formula & space group & experiment & method & remark & heat of formation [eV/atom] \\
\hline
LiRhSe$_{2}$ & P$\bar{3}$m1, No. 164 & - & hybrid DFT (HSE06) & doubtful: it includes the strain energy of another functional's geometry & -0.96 \\
Ca5AuZn4 & P4/mmm & - & vdW-DF-C09 & - & -0.32 \\
Mg2Mo3O8 & P63mc & - & SCAN & doubtful: it includes the strain energy of another functional's geometry & -2.44 \\
orthorhombic AgInSe$_{2}$ & - & AgInSe2 (I-42d): formation enthalpy -241.8 kJ/mol, or -0.6265 eV/atom & DFT-PBEsol & - & -0.37 \\
Ti$_{5}$RhSb$_{2}$ & I4/mcm, No. 140 & - & r2SCAN+SOC & doubtful: it includes the strain energy of another functional's geometry & -0.58 \\
In$_{3}$GaAl$_{2}$As$_{6}$ & Cm, No. 8 & - & DFT (r2SCAN) & - & -0.47 \\
Al$_{2}$BPAs$_{2}$ & P3m1, No. 156 & - & PET-OMat-S (machine-learned potential) & - & -0.11 \\
Cs$_{2}$AgBiI$_{4}$Br$_{2}$ & I4/mmm, No. 139 & - & PET-MAD-S 1.6 (machine-learned potential) & - & -1.25 \\